hexagonal GaN (P63mc) in which Si substitutes for 2.08% of the Ga (dopant concentration 9.2×10²⁰ cm⁻³), periodic array of neutral dopants, at the undoped r2SCAN lattice, site symmetry 3m; r2SCAN meta-GGA (remark: not checked against measurements); average distance from Si to its nearest neighbors: 1.780 Å; shortest bond length around Si: 1.778 Å; max. Si NN distance: 1.784 Å; Si displacement from the substitutional site: 0.00 Å; mean bond distance between the atom to be replaced and its first neighbours in the perfect host crystal: 1.948 Å
GaAs (space group F-43m) doped with 6.9×10²⁰ cm⁻³ Si occupying 3.12% of the Ga sublattice, periodic array of neutral dopants, at the undoped r2SCAN lattice, site symmetry -43m; r2SCAN meta-GGA (remark: not checked against measurements); average distance from Si to its nearest neighbors: 2.401 Å; Si displacement from the substitutional site: 0.00 Å; mean bond distance between the atom to be replaced and its first neighbours in the perfect host crystal: 2.454 Å
Si-doped InGaZnO4 (R3m, 6.25% of Ga sites, 7.7×10²⁰ cm⁻³), crystal with Ga and Zn in separate layers, periodic array of neutral dopants, at the undoped r2SCAN lattice, site symmetry 3m; r2SCAN meta-GGA (remark: not checked against measurements); average distance from Si to its nearest neighbors: 1.755 Å; shortest bond length around Si: 1.713 Å; max. Si NN distance: 1.835 Å; Si displacement from the substitutional site: 0.03 Å; mean bond distance between the atom to be replaced and its first neighbours in the perfect host crystal: 1.932 Å
InGaZnO4 (R3m) with Si on 11.1% of the Ga sites (1.4×10²¹ cm⁻³), crystal with Ga and Zn in separate layers, periodic array of neutral dopants, at the undoped r2SCAN lattice, site symmetry m; r2SCAN meta-GGA (remark: not checked against measurements; the cell's shape limits the site symmetry); average distance from Si to its nearest neighbors: 1.756 Å; shortest bond length around Si: 1.713 Å; max. Si NN distance: 1.835 Å; Si displacement from the substitutional site: 0.03 Å; mean bond distance between the atom to be replaced and its first neighbours in the perfect host crystal: 1.932 Å